We ran DFT (PBEsol) on BaNb₂O₆ (space group Pmma) and found that its directionally averaged hole effective mass (harmonic mean) is 1.988 m₀.
When Na₂PtC₆N₆ (space group P3̄1m) ((0001) in-plane biaxial strain of +1.5%) is calculated with SCAN (remark: doubtful), the directionally averaged hole effective mass (harmonic mean) is 3.861 m₀.
We ran DFT (r2SCAN) on BeZnTe2 (space group I-42d) and found that its directionally averaged hole effective mass (harmonic mean) is 0.275 m₀.
We ran hybrid DFT (HSE06) on Sr2HfTiO6 (space group I4/m) (+4.5% shear strain between [001] and [110]) (remark: doubtful) and found that its directionally averaged hole effective mass (harmonic mean) is 1.647 m₀.
We ran DFT (r2SCAN) on scheelite-type ScVO₄ (space group I4₁/a) (remark: doubtful) and found that its directionally averaged hole effective mass (harmonic mean) is 1.837 m₀.
When C₂₆H₁₂S₈ (space group P1̄) (at 2 GPa) is calculated with TASK (remark: doubtful), the directionally averaged hole effective mass (harmonic mean) is 0.862 m₀.
When LaCu2BiO2Te2 (space group Cmm2) (Cmm2 order) is calculated with DFT (r2SCAN) (remark: doubtful), the directionally averaged hole effective mass (harmonic mean) is 0.542 m₀.
We ran DFT (r2SCAN) on La₂TaNbO₈ (space group C2) ((100) in-plane biaxial strain of +1.6%) (remark: doubtful) and found that its directionally averaged hole effective mass (harmonic mean) is 1.791 m₀.
We ran WC on AlN (space group Fm3̄m) (uniaxial [110] strain of -3%, laterally clamped) and found that its directionally averaged hole effective mass (harmonic mean) is 0.626 m₀.
When Sr₅SSe₄ (space group Immm) is calculated with DFT (PBEsol), the directionally averaged hole effective mass (harmonic mean) is 0.420 m₀.
When Ag₂CdGeS₃Te (space group P1) is calculated with DFT (r2SCAN), the directionally averaged hole effective mass (harmonic mean) is 0.736 m₀ and the energy relative to the Cm ordering is 5.803 meV atom⁻¹.
When C₁₂H₃₀I₄N₂ (space group C2/m) (at 1.5 GPa) is calculated with DFT (r2SCAN) (remark: doubtful), the directionally averaged hole effective mass (harmonic mean) is 4.269 m₀.